Task: estimate the a collision-limit estimate on ωB97M(2)//PBE0-D3(BJ) with Lindemann falloff result for the gas-phase reaction Rh(acac)(cod) → Rh(acac) + cod (acac: acetylacetonate, cod: 1,5-cyclooctadiene) (remark: not checked against measurements; a ground state's spin is unsure).
Answer: log10 of the upper-bound rate coefficient in s⁻¹ (300 °C, 100 Pa N2 buffer gas) -15.7

Task: estimate the a collision-limit estimate on ωB97M(2)//PBE0-D3(BJ) with Lindemann falloff result for the gas-phase reaction SiH3OCH3 → SiH3O + CH3 (remark: not checked against measurements).
Answer: log10 of the upper-bound rate coefficient in s⁻¹ (300 °C, 100 Pa N2 buffer gas) -17.9